1. trigonal HfAl4C4 [P-3m1]: DFT-LDA volume 11.3 Å³/atom
2. Sr16AgCo7Te8O48 [P-1]: r2SCAN+U volume 12.8 Å³/atom
3. VNi6Ge [P4/mmm]: DFT (r2SCAN) volume 11.0 Å³/atom
4. monoclinic Ba2NdBiO6 [C2/m]: DFT (r2SCAN) volume 16.7 Å³/atom
5. Rh2Ga5 [C2/c]: DFT (r2SCAN) volume 15.9 Å³/atom
6. monoclinic Cu3Sn4 [C2/m]: r2SCAN+rVV10 volume 19.4 Å³/atom
7. orthorhombic LaPd2Ga [Pnma]: DFT (PBEsol) volume 19.2 Å³/atom
8. tetragonal Cu3ZnMn2Ge2Se8 [P-4]: DFT (r2SCAN) volume 22.9 Å³/atom
9. tetragonal NaRhBi [P4/nmm]: DFT (r2SCAN) volume 23.1 Å³/atom
10. hexagonal Co3Ni [P6_3/mmc]: DFT (r2SCAN) volume 10.6 Å³/atom
11. monoclinic Hf2TiC2 [C2/m]: r2SCAN+rVV10 volume 13.9 Å³/atom
12. hexagonal Sc3SnN2 [P6_3/mmc]: DFT (r2SCAN) volume 15.0 Å³/atom
13. AcSi2 [I41/amd]: DFT (r2SCAN) volume 23.9 Å³/atom
14. monoclinic Y4BeBr5 [C2/m]: DFT (r2SCAN) volume 28.6 Å³/atom
15. Pb7CuTi8O24 [P4mm]: DFT (r2SCAN) volume 13.3 Å³/atom
16. tetragonal KZn4As2P [P4/mmm]: r2SCAN+rVV10 volume 20.6 Å³/atom
17. SmZn3P3 [P63/mmc]: DFT (r2SCAN) volume 19.7 Å³/atom
18. rhombohedral Dy2Fe14Al3 [R-3m]: DFT (r2SCAN) volume 14.1 Å³/atom
19. monoclinic BaSr2I6 [C2/c]: DFT (r2SCAN) volume 46.9 Å³/atom
20. hexagonal Y9Ga5S21 [P6_3]: DFT (r2SCAN) volume 21.2 Å³/atom
21. rhombohedral CaZr4S8 [R-3m]: r2SCAN+rVV10 volume 23.1 Å³/atom
22. tetragonal TaW8 [I4/mmm]: DFT (r2SCAN) volume 16.1 Å³/atom
23. monoclinic Y7Al24CrO48 [C2]: HSEsol volume 10.3 Å³/atom
24. monoclinic TaSb3O7 [P2_1]: DFT (r2SCAN) volume 15.9 Å³/atom